Computed values

Calculations on C₁₂H₁₄CoLiN₁₀O₂ in C2/c with HSE yield a calculated band gap Eg of 6.07 eV. Calculations on ordered RbI₀.₂₅Br₀.₇₅ in Cmmm with HSE yield a calculated band gap Eg of 5.02 eV. Calculations on Y6RuSe5 in C2/m with HSE yield a calculated band gap Eg of 0.00 eV. Calculations on F8 Hg1 Pb2 Sr1 in Pmmm with HSE yield a calculated band gap Eg of 3.96 eV.